Simulation summary

Crystal, Symmetry, System, Method, Result
Zn2Ag10AsP, "I4/mmm, No. 139", -, GGA-PBEsol, density of electronic states g(E) within roughly 0.4 eV on either side of the Fermi level 0.325 states/eV per atom; VRH shear modulus G 25.93 GPa; Young's modulus (Voigt–Reuss–Hill average) 71.56 GPa; maximum phonon frequency at Γ (simulation cell) 249.0 cm^-1; mixing energy relative to Ag5ZnP and Ag5ZnAs in the P4/mmm structure 1.476 meV atom⁻¹; polycrystalline Poisson's ratio ν (Hill average) 0.380
TaCr2, Fd-3m, "Fe substituting for Ta, 1 in 8", rev-vdW-DF2, density of electronic states g(E) within roughly 0.4 eV on either side of the Fermi level 1.029 states/eV per atom; spin polarisation near the Fermi level -4.93 %; M_tot per cell 4.151 μB; largest atomic spin magnetic moment 2.561 μB
TaCoAl, P-62m, -, LDA, density of electronic states g(E) within roughly 0.4 eV on either side of the Fermi level 0.646 states/eV per atom
Ta3NbMoS10, R3m, "neutral S vacancy (site 4 of 10), 45-atom cell", r2SCAN+D3(BJ), density of electronic states g(E) within roughly 0.4 eV on either side of the Fermi level 0.476 states/eV per atom